Formula  Symmetry  System  observed  Functional  Result
Ge3HfO8  #71  +1.5% uniaxial strain along [010]  -  GGA-PBE  calculated smallest direct gap 1.631 eV
Sn2GeSiO8  #65  +1.2% uniaxial strain along [001]  -  rigid-ion Morse (force field)  energy relative to the unstrained cell 1.548 meV/atom; uniaxial stress, positive in tension 3.975 GPa
B1 indium mononitride  -  -  InN (wurtzite, P63mc): Debye temperature = 660 K (calorimetric, calorimetry)  PET-OMAD-S (machine-learned potential)  longitudinal speed of sound in a polycrystal 5.989 km/s; transverse speed of sound in a polycrystal 3.420 km/s; elastic Debye temperature 486.5 K
LiOH  P4/nmm  -0.8% uniaxial strain along [110]  -  PBE+D3(BJ)  energy relative to the unstrained cell 0.208 meV/atom; uniaxial stress, positive in tension -0.642 GPa